First-principles data

DFT-r2SCAN run on tetragonal Cr2VW3 (space group P4/mmm) finished: ΔE_f = 0.06 eV atom⁻¹
DFT-r2SCAN run on SrAl2O4 (space group Ama2) finished: effective mass of electrons = 0.47 m_e
DFT-r2SCAN run on monoclinic Ba2O8V2Zn (space group P21/c) finished: ΔE_f = -2.84 eV atom⁻¹
DFT-r2SCAN run on hexagonal Ir3TiY2 (space group P63/mmc) finished: total DOS at the Fermi energy calculated with SOC = 0.41 per eV per atom, cohesion energy calculated with SO coupling = 6.31 eV atom⁻¹
DFT-r2SCAN run on Ti4MoN4 (space group I4/m) finished: unsigned quadrupole coupling constant (QCC) of Mo = 0.909 MHz, highest ν_NQR(Mo) = 0.273 MHz, V_zz(N) = 0.29 ×10²¹ V/m², η_Q(N) = 0.78, unsigned quadrupole coupling constant (QCC) of N = 0.143 MHz, highest ν_NQR(N) = 0.135 MHz
DFT-r2SCAN run on tetragonal Eu2GeMoO8 (space group I-4) finished: volume per atom = 12.5 Å3/atom
DFT-r2SCAN run on monoclinic Hf2N6ScTi3 (space group C2/m) finished: color coordinate L* = 85, CIE 1976 a* coordinate = -2, CIE 1976 b* coordinate = 46, C* (CIELAB color) = 46
DFT-r2SCAN run on orthorhombic CaPt10Y (space group Pmmm) finished: average Bader charge of Ca = 1.51 e, average Bader charge of Y = 1.98 e, average Bader charge of Pt = -0.35 e